First-principles data

At the r²SCAN level, interstitial H in TaN [P-6m2] (most stable site, H next to 3 Ta and 6 N) shows a partial charge on hydrogen from Bader analysis of -0.46 e and a Bader atomic volume of hydrogen of 3.3 Å3.
According to r²SCAN, an extra H atom in amorphous Ti42Si8N50 (in one cell, at the highest saddle of the easiest endless path, with nearby atoms N 1.24, Ti 1.89, Ti 1.91, Ti 1.95 Å away) (remark: a learned potential made the glass) has an AIM charge of H of -0.14 e, an approximate partial volume of H of 5.5 Å3 and a max. host atom displacement (Ti moves most) of 0.30 Å.
At the r²SCAN level, oxygen vacancy containing a single hydrogen atom, amorphous InGaZnO$_4$, 270 K/ps cooling (q = 0, H–Zn = 1.69 Å, H–In = 1.78 Å, nearest O at 2.60 Å from H) (remark: a learned potential made the glass) shows a net atomic charge of H from Bader analysis of -0.42 e.
At the r²SCAN level, H at an interstitial site in amorphous In-Ga-Zn oxide (In:Ga:Zn = 10:1:1 at. ratio) (q = 0, H–Zn = 1.75 Å, H–In = 2.23 Å, nearest O at 2.20 Å from H) (remark: a learned potential made the glass) shows a net atomic charge of H from Bader analysis of -0.17 e.
At the r²SCAN level, H at an interstitial site in amorphous In-Ga-Zn oxide (In:Ga:Zn = 1:3:6 at. ratio) (charge q = 0, H threefold coordinated to Zn at 1.76, 1.81 and 2.11 Å, with its closest O 2.32 Å away) (remark: a learned potential made the glass) shows a net atomic charge of H from Bader analysis of -0.28 e.
According to r²SCAN, H at an interstitial site in amorphous In-Ga-Zn oxide (In:Ga:Zn = 1:1:4 at. ratio) (q = 0, H–Zn = 1.78 and 1.79 Å, nearest O at 2.38 Å from H) (remark: a learned potential made the glass) has a net atomic charge of H from Bader analysis of -0.20 e.
According to r²SCAN, an O vacancy capturing one H in amorphous Ga-Zn-O (Ga:Zn = 5:1) (q = 0, H–Ga = 1.59 and 1.86 Å, nearest O at 2.35 Å from H) (remark: a learned potential made the glass) has a net atomic charge of H from Bader analysis of -0.47 e.
At the RPBE level, $\mathrm{H_{i}}$ diffusion in Co [Fm-3m] (FM, at the highest saddle point for 3D diffusion, H coordinated by 3 Co) shows a partial charge on hydrogen from Bader analysis of -0.28 e, a Bader atomic volume of hydrogen of 3.0 Å3, a H magnetic moment of 0.02 μ_B and a defect-induced change in the total magnetic moment of -0.8 μ_B.
According to r²SCAN, (110) cleavage through a layer of interstitial H in Mo [Im-3m] (H coverage 3.56 atoms nm⁻² or 1 per 4 primitive 1×1 cells, no net cell charge, cleavage through a 2.23 Å interlayer gap, H on the relaxed free surface after separation) has a partial charge on hydrogen from Bader analysis of -0.50 e, a closest H-Mo contact of 1.947 Å and a height of hydrogen relative to the outermost substrate atom of 1.05 Å.
At the r²SCAN level, an excess hydrogen atom in a-Cu$_{50}$Zr$_{50}$ (one supercell, highest-energy transition state of the easiest percolating path, with Zr atoms at 1.91, 1.92 and 1.92 Å) (remark: a learned potential made the glass) shows an AIM charge of H of -0.78 e, an approximate partial volume of H of 3.3 Å3, a change in the cell's magnetic moment on adding H of -0.08 μB and a max. host atom displacement (Zr moves most) of 0.12 Å.
According to r²SCAN, H trapped at a vacancy in Os [P63/mmc] (H next to 3 Os) has a partial charge on hydrogen from Bader analysis of -0.13 e and a Bader atomic volume of hydrogen of 3.7 Å3.
According to r²SCAN, an O vacancy filled by one H in amorphous In-Ga-Zn oxide, In:Ga:Zn atomic ratio 4:2:3 (q = 0, H–Ga = 1.62 Å, H–In = 2.06 Å, nearest O at 2.36 Å from H) (remark: a learned potential made the glass) has a net atomic charge of H from Bader analysis of -0.43 e.
At the r²SCAN level, the V_Si–H complex in Si$_2$V [P6$_2$22] (H with 2 V and 1 Si neighbors) shows a partial charge on hydrogen from Bader analysis of -0.42 e and a Bader atomic volume of hydrogen of 4.9 Å3.
At the r²SCAN level, an O vacancy filled by one H in amorphous In-Sn-Zn oxide, In:Sn:Zn atomic ratio 1:1:1 (q = 0, H–Zn = 1.79 Å, H–Sn = 2.08 Å, nearest O at 2.78 Å from H) (remark: a learned potential made the glass) shows a net atomic charge of H from Bader analysis of -0.44 e.
At the r²SCAN level, the V_Ti–H complex in NTi [Fm-3m] (H in 1-fold N coordination) shows a partial charge on hydrogen from Bader analysis of 0.49 e and a Bader atomic volume of hydrogen of 2.2 Å3.
According to r²SCAN, an O vacancy capturing one H in amorphous In-Ga-O (In:Ga = 1:1) (q = 0, H–Ga = 1.63 Å, H–In = 1.99 Å, nearest O at 2.45 Å from H) (remark: a learned potential made the glass) has a net atomic charge of H from Bader analysis of -0.47 e.
At the r²SCAN level, an O vacancy filled by one H in amorphous In-Ga-Zn oxide, In:Ga:Zn atomic ratio 2:3:1 (q = 0, H–Ga = 1.62 and 1.98 Å, nearest O at 2.58 Å from H) (remark: a learned potential made the glass) shows a net atomic charge of H from Bader analysis of -0.48 e.